First-principles data

compound; symmetry; case; theory; remark; result; expt.
Pb3SnS4; R-3m; +1.2% biaxial strain in the (0001) plane; r2SCAN meta-GGA; -; "lattice constant a 4.247 Å; lattice constant c 40.62 Å; density 6.821 g/cm³; mean distance to the nearest neighbour 2.971 Å; shortest distance from S to its first shell of neighbours 2.936 Å; longest distance from S to its first shell of neighbours 2.997 Å"; -
CuIn; P63/mmc; -1.5% uniaxial strain along [1-100]; r2SCAN meta-GGA; -; "lattice constant a 4.141 Å; density 7.986 g/cm³; mean distance to the nearest neighbour 2.584 Å; longest distance from Cu to its first shell of neighbours 2.705 Å; mean transverse strain 0.617 %"; -
clausthalite (PbSe); -; at 2 GPa; HSE06 hybrid DFT; -; "lattice constant a 6.097 Å; density 8.386 g/cm³; mean distance to the nearest neighbour 3.049 Å; shortest distance from Pb to its first shell of neighbours 3.049 Å; longest distance from Pb to its first shell of neighbours 3.049 Å; change in volume -3.568 %"; "PbSe (Fm-3m) at ambient pressure: density 8.27 g/cm³ (theoretical (fully dense) density); PbSe (NaCl type, Fm-3m) at ambient pressure: a = 6.127 Å (300 K)"
cubic YCu₄In; F-43m, No. 216; -; r2SCAN meta-GGA; -; "lattice constant a 7.184 Å; density 8.203 g/cm³; mean distance to the nearest neighbour 2.681 Å"; -
monoclinic Sc₅Nb₂O₁₂; C2/m, No. 12; -1.5% biaxial strain in the (100) plane; r2SCAN meta-GGA; -; "lattice constant a 11.78 Å; lattice constant b 5.536 Å; lattice constant c 6.932 Å; density 4.628 g/cm³; mean distance to the nearest neighbour 2.038 Å; shortest distance from Sc to its first shell of neighbours 2.027 Å"; -
tetragonal La₅Ag; P4/mmm, No. 123; +2% biaxial strain in the (110) plane; r2SCAN meta-GGA; -; "lattice constant a 3.815 Å; lattice constant c 14.08 Å; density 6.506 g/cm³; mean distance to the nearest neighbour 3.467 Å; shortest distance from Ag to its first shell of neighbours 3.257 Å; longest distance from Ag to its first shell of neighbours 3.347 Å"; -
rhombohedral KNa₂LaI₆; R3, No. 146; +0.5% biaxial strain in the (0001) plane; r2SCAN meta-GGA; -; "lattice constant a 8.238 Å; lattice constant c 22.37 Å; density 3.734 g/cm³; mean distance to the nearest neighbour 3.220 Å; shortest distance from Na to its first shell of neighbours 3.185 Å; longest distance from Na to its first shell of neighbours 3.313 Å"; -
orthorhombic Si₂Ge₃C; Imm2, No. 44; +1% biaxial strain in the (001) plane; r2SCAN meta-GGA; -; "lattice constant a 3.718 Å; lattice constant b 11.23 Å; lattice constant c 5.203 Å; density 4.374 g/cm³; mean distance to the nearest neighbour 2.149 Å; shortest distance from Ge to its first shell of neighbours 2.006 Å"; -
calcite-type MgCO₃; -; -; DFT (PBEsol); -; "lattice constant a 4.648 Å; lattice constant c 14.88 Å; density 3.016 g/cm³; mean distance to the nearest neighbour 1.454 Å; shortest distance from O to its first shell of neighbours 1.293 Å; longest distance from O to its first shell of neighbours 1.293 Å"; a = 4.63, c = 15.02 Å (magnesite), density 3 g/cm³ (magnesite)
infinite-layer SrCuO₂; P4/mmm, No. 123; -; r2SCAN meta-GGA; -; "lattice constant a 3.907 Å; lattice constant c 3.447 Å; density 5.782 g/cm³; mean distance to the nearest neighbour 2.116 Å"; "a = 3.925 Å (synthesised at high pressure and temperature); SrCuO2 (Cmcm): density 5.32 g/cm³ (single crystal, X-ray density)"
Ti₂InC MAX phase; -; -2.25% uniaxial strain along [0001]; r2SCAN meta-GGA; -; "lattice constant a 3.143 Å; lattice constant c 13.82 Å; density 6.251 g/cm³; mean distance to the nearest neighbour 2.334 Å; shortest distance from Ti to its first shell of neighbours 2.121 Å; longest distance from Ti to its first shell of neighbours 2.121 Å"; "unstrained Ti2InC (MAX phase, P63/mmc): a = 3.13, c = 14.06 Å; unstrained Ti2InC (P63/mmc): density 6.2 g/cm³ (theoretical density from lattice parameters)"
tetragonal SnGeO₄; I-4m2, No. 119; -1% biaxial strain in the (001) plane; r2SCAN meta-GGA; -; "lattice constant a 3.825 Å; lattice constant c 9.793 Å; density 5.918 g/cm³; mean distance to the nearest neighbour 1.917 Å; shortest distance from O to its first shell of neighbours 1.872 Å; longest distance from O to its first shell of neighbours 2.105 Å"; -
orthorhombic In₂TeS; Pmn2₁, No. 31; -1.2% uniaxial strain along [001]; DFT (PBEsol); -; "lattice constant a 4.192 Å; lattice constant b 4.759 Å; lattice constant c 11.00 Å; density 5.892 g/cm³; mean distance to the nearest neighbour 2.617 Å; shortest distance from In to its first shell of neighbours 2.526 Å"; -
tetragonal WPt₂Cu; P4/mmm, No. 123; -; r2SCAN meta-GGA; -; "lattice constant a 2.780 Å; lattice constant c 7.440 Å; density 18.42 g/cm³; mean distance to the nearest neighbour 2.690 Å; shortest distance from Cu to its first shell of neighbours 2.674 Å; longest distance from Cu to its first shell of neighbours 2.780 Å"; -
hexagonal NbAg₂; P6/mmm, No. 191; -; r2SCAN meta-GGA; -; "lattice constant a 4.690 Å; lattice constant c 2.699 Å; density 9.968 g/cm³; mean distance to the nearest neighbour 2.699 Å; mean distance from Ag to its 11 nearest neighbours 2.879 Å"; -
TaAl; P63/mmc; -; r2SCAN meta-GGA; -; "lattice constant a 2.923 Å; lattice constant c 9.221 Å; density 10.12 g/cm³; mean distance to the nearest neighbour 2.857 Å"; -
tetragonal In₂SbTe; P4/mmm, No. 123; -; r2SCAN meta-GGA; -; "lattice constant a 4.364 Å; lattice constant c 6.098 Å; density 6.849 g/cm³; mean distance to the nearest neighbour 3.049 Å"; -
LaYAg2; P4/mmm; -; r2SCAN meta-GGA; -; "lattice constant a 3.698 Å; lattice constant c 7.521 Å; density 7.161 g/cm³; mean distance to the nearest neighbour 3.166 Å"; -
tetragonal MgLaSn; I4/mmm, No. 139; -; DFT (PBEsol); -; "lattice constant a 4.529 Å; lattice constant c 16.34 Å; density 5.589 g/cm³; mean distance to the nearest neighbour 3.157 Å"; -
tetragonal GaAl₂P₂Sb; I-4m2, No. 119; +2% biaxial strain in the (001) plane; r2SCAN meta-GGA; -; "lattice constant a 4.107 Å; lattice constant c 16.82 Å; density 3.599 g/cm³; mean distance to the nearest neighbour 2.455 Å; shortest distance from P to its first shell of neighbours 2.421 Å; longest distance from P to its first shell of neighbours 2.430 Å"; -
InGa2P2As; I-4m2; -; r2SCAN meta-GGA; -; "lattice constant a 4.002 Å; lattice constant c 17.10 Å; density 4.744 g/cm³; mean distance to the nearest neighbour 2.424 Å; shortest distance from In to its first shell of neighbours 2.532 Å; longest distance from In to its first shell of neighbours 2.532 Å"; -
monoclinic SrCu₂In₅; C2/m, No. 12; -; DFT (PBEsol); -; "lattice constant a 11.46 Å; lattice constant b 7.769 Å; lattice constant c 4.346 Å; density 7.309 g/cm³; mean distance to the nearest neighbour 2.707 Å; β of the conventional cell 112.1 °"; -
orthorhombic CrAu₅; Cmmm, No. 65; -; r2SCAN meta-GGA; -; "lattice constant a 4.154 Å; lattice constant b 12.30 Å; lattice constant c 4.037 Å; density 16.69 g/cm³; mean distance to the nearest neighbour 2.850 Å; shortest distance from Cr to its first shell of neighbours 2.852 Å"; -
rhombohedral HfZr₃Cl₈; R3m, No. 160; -; HSE06+D3; -; "lattice constant a 6.713 Å; lattice constant c 19.83 Å; density 4.737 g/cm³; mean distance to the nearest neighbour 2.566 Å"; -
α-ThSi2-type LaGe2; I41/amd; +0.5% uniaxial strain along [001]; r2SCAN meta-GGA; -; "lattice constant a 4.295 Å; lattice constant c 15.71 Å; density 6.514 g/cm³; mean distance to the nearest neighbour 2.793 Å; shortest distance from Ge to its first shell of neighbours 2.542 Å; longest distance from Ge to its first shell of neighbours 2.567 Å"; unstrained LaGe2 (α-ThSi2 type, I41/amd): a = 4.321, c = 14.209 Å, density 7.059 g/cm³ (pycnometric)
orthorhombic Nb₃W₅; Pmm2, No. 25; -; r2SCAN meta-GGA; -; "lattice constant a 5.094 Å; lattice constant b 5.152 Å; lattice constant c 5.139 Å; density 14.75 g/cm³; mean distance to the nearest neighbour 2.628 Å"; -
tetragonal In₄P₂AsSb; P-4m2, No. 115; -; r2SCAN meta-GGA; -; "lattice constant a 4.328 Å; lattice constant c 12.22 Å; density 5.207 g/cm³; mean distance to the nearest neighbour 2.621 Å"; -
tetragonal BeHg₃S₄; I-42m, No. 121; -; HSE06 hybrid DFT; -; "lattice constant a 5.651 Å; lattice constant c 11.19 Å; density 6.870 g/cm³; mean distance to the nearest neighbour 2.289 Å"; -
tetragonal Sr₂MnO₄; I4/mmm, No. 139; -; r2SCAN meta-GGA; not the ground state; "lattice constant a 3.795 Å; lattice constant c 12.46 Å; density 5.446 g/cm³; mean distance to the nearest neighbour 2.080 Å; shortest distance from Sr to its first shell of neighbours 2.506 Å; longest distance from Sr to its first shell of neighbours 2.687 Å"; a = 3.787, c = 12.496 Å (β, K2NiF4 type, data taken at 300 and 4.2 K, neutron powder diffraction)
kesterite Cu₂ZnSnS₄; -; -; r2SCAN meta-GGA; -; "lattice constant a 5.414 Å; lattice constant c 10.82 Å; density 4.601 g/cm³; mean distance to the nearest neighbour 2.322 Å; shortest distance from Sn to another atom 2.439 Å"; a = 5.427 Å (tetragonal), density 4.404 g/cm³ (single crystal)
LaSe2; C2/m; -; DFT (PBEsol); -; "lattice constant a 8.221 Å; lattice constant b 5.361 Å; lattice constant c 7.849 Å; density 5.775 g/cm³; mean distance to the nearest neighbour 2.808 Å; mean distance from La to its 8 nearest neighbours 3.077 Å"; -
trigonal Cd₆Zn₂SSe₇; P3m1, No. 156; +1.5% biaxial strain in the (0001) plane; HSE06 hybrid DFT; -; "lattice constant a 4.301 Å; lattice constant c 27.53 Å; density 5.233 g/cm³; mean distance to the nearest neighbour 2.580 Å; shortest distance from Cd to its first shell of neighbours 2.549 Å; longest distance from Cd to its first shell of neighbours 2.670 Å"; -